DFT results

Crystal; Space group; Case; Functional; Remark; Result; measured
CrNbO₄ (chromium niobate); I4̄m2; -; TPSS; -; max. atomic spin moment ms 2.779 μ_B; -
Pb1 S1 Se1 Sn1; Pmm2; +3% shear strain between [010] and [100]; SevenNet-l3i5 (machine-learned potential); -; "E_strain 0.922 meV atom⁻¹; stress in shear 0.352 GPa"; -
magnesium zinc oxide Mg₃ZnO₄; Cmmm; -; RPBE; -; relative energy taking the C2/m atomic ordering with 42% unlike-species pairs as zero 0.885 meV atom⁻¹; -
SnO2; I41/amd; on the lattice of TiO2; PBEsol; -; "nearest-neighbor distance averaged over all atoms 1.922 angstrom; ⟨d⟩ from the Sn site to its 6 NNs 1.956 angstrom"; -
calcium zinc arsenide CaZn₂As₂; P3̄m1; -; PBEsol; -; enthalpy of formation -0.65 eV per atom; -
tin platinum selenide SnPtSe₄; -; freestanding sheet, +1% biaxial strain in its plane; PET-MAD-S 1.6 (machine-learned potential); -; "E_strain 2.229 meV atom⁻¹; mean normal membrane stress (tension positive) 0.844 N/m"; -
S1 Se1 Zn2; P3m1; -; PBEsol; -; V/N 20.8 Å³/atom; -
Fe-Pt-Ni compound Fe₄Pt₅Ni₇; P4̄m2; +4.5% shear strain between [100] and [001]; PBEsol; -; "density of states within about 0.4 eV of the Fermi energy 0.903 states/eV per atom; spin polarization near the Fermi level -50.46 %; max. atomic spin moment ms 3.022 μ_B; E_strain 10.27 meV atom⁻¹; stress in shear 5.960 GPa"; -
trigonal tellurium; -; -; PET-OMat-S (machine-learned potential); -; "isotropic shear modulus μ (Hill approximation) 11.68 GPa; VRH Young's modulus 30.17 GPa; C11 32.22 GPa; C12 14.81 GPa; C13 20.52 GPa; C33 48.73 GPa"; shear modulus 16 GPa (trigonal), Young's modulus 41 GPa, C11 34.4 GPa (single crystal), C12 9 GPa (single crystal, 293 K, ultrasonic), C13 25 GPa (trigonal, adiabatic), C33 71.7 GPa (trigonal, single crystal, 298 K)
Hf1 S1 Se1; P3m1; -; HSE06; -; theoretical E_gap 1.40 eV; -
scandium aluminum gallium oxide Sc₂AlGaO₆; Cm; +2.4% biaxial strain in the (010) plane; PBEsol; -; average electron effective mass 0.52 m_0; -
chromium niobium sulfide CrNbS₄; P6̄m2; +1.2% biaxial strain in the (0001) plane; r2SCAN+rVV10; doubtful; "density of states within about 0.2 eV of the Fermi energy 0.496 states/eV per atom; E_strain 4.048 meV atom⁻¹; ⟨σ∥⟩ (tension positive) 2.897 GPa"; -
potassium cobalt oxide KCoO₂; I4̄2d; -; PET-OMat-S (machine-learned potential); without LO-TO splitting; highest optical phonon frequency at Γ 618 cm^-1; -
HfV2TiSi8; Cm; on the lattice of HfZr2TiSi8; r2SCAN+rVV10; -; density of states within about 0.4 eV of the Fermi energy 0.484 states/eV per atom; -
ilmenite-type lithium tantalate; -; -; HSE06@PBE; -; theoretical Eg (direct) 6.339 eV; LiTaO3 (R3c): smallest direct gap 4.9 eV (298 K)
As1 Ga3 Sb2; P3m1; -; r2SCAN; doubtful; density of states within about 0.2 eV of the Fermi energy 0.017 states/eV per atom; -
InAgO; P4/mmm; -; SevenNet-0 (machine-learned potential); doubtful: it relaxed to a cell whose proportions differ from the given one's by over 8%; V/N 17.3 Å³/atom; -
As1 In1 P1 Sb1; Pmm2; -; SCAN; -; theoretical E_gap 0.00 eV; -
Th-Al compound ThAl₂; P6/mmm; +2.4% uniaxial strain along [0001]; PBEsol; without LO-TO splitting; highest optical phonon frequency at Γ 404 cm^-1; -
titanium chromium carbide TiCrC₂; R3̄m; -; PBEsol; -; "unit-cell edge length a 2.930 angstrom; unit-cell parameter c 14.43 angstrom; ρ 5.756 g/cm^3; nearest-neighbor distance averaged over all atoms 2.057 angstrom; smallest first-neighbour distance of titanium 2.113 angstrom; longest Ti bond length in the first coordination shell 2.113 angstrom"; -
zinc-blende boron nitride; -; -; r2SCAN+rVV10; -; total energy with respect to the P63/mmc structure 22.50 meV atom⁻¹; -
Ag-Cu-Sn compound Ag₂CuSn; Pmm2; +1% biaxial strain in the (010) plane; PBE; -; "unit-cell edge length a 4.765 angstrom; b lattice parameter 5.923 angstrom; unit-cell parameter c 5.125 angstrom; ρ 9.138 g/cm^3; nearest-neighbor distance averaged over all atoms 2.884 angstrom; smallest first-neighbour distance of silver 2.864 angstrom"; -
Mo1 S1 Se1; P3m1; -0.5% biaxial strain in the (0001) plane; PBE+D3(BJ); -; V/N 18.3 Å³/atom; -
Ag-Cu-In compound AgCuIn₄; I422; +3% uniaxial strain along [001]; PBEsol; -; V/N 20.6 Å³/atom; -
Ba2BiTaS6; Fm-3m; -; PBEsol; without LO-TO splitting; highest optical phonon frequency at Γ 446 cm^-1; -
La4O4SSe; P2/m; -; PBE; -; hole eff. mass (directional harmonic avg.) 1.276 m_0; -
diamond-cubic Ge; Fd-3m; -; PBE; -; "isotropic shear modulus μ (Hill approximation) 44.22 GPa; VRH Young's modulus 106.3 GPa; C11 104.1 GPa; C12 37.31 GPa; C44 53.39 GPa; Voigt-Reuss-Hill Poisson ratio ν_VRH 0.202"; shear modulus 54.6 GPa, Young's modulus 133 GPa (polycrystal, 298 K), C11 128.9 GPa (single crystal, 298 K), C12 48.2 GPa (diamond, 298 K), C44 67.7 GPa (diamond structure, 298 K), Poisson's ratio 0.279
zinc-blende SiGe; F-43m; -; GFN1-xTB (tight binding); -; "isotropic shear modulus μ (Hill approximation) 39.11 GPa; VRH Young's modulus 100.2 GPa; total energy with respect to the P3m1 structure -5.61 meV atom⁻¹"; -
W-Mo-Al compound WMoAl₁₀; P312; +2% biaxial strain in the (0001) plane; EAM (force field); -; V/N 17.4 Å³/atom; -
Mo-Mn-Sn compound Mo₃Mn₃Sn₂; Pm; -; PBE; -; V/N 15.4 Å³/atom; -
strontium hafnium titanium oxide Sr₂HfTiO₆; P4/mmm; -1.5% biaxial strain in the (100) plane, other dimensions held; PBEsol; -; "nearest-neighbor distance averaged over all atoms 2.112 angstrom; smallest first-neighbour distance of hafnium 1.979 angstrom; longest Hf bond length in the first coordination shell 2.032 angstrom"; -
Ge1 Sb2 Se1 Te3; -; freestanding sheet, -1% uniaxial strain along a shortest lattice vector; r2SCAN+rVV10; doubtful; ionization potential 6.02 eV; -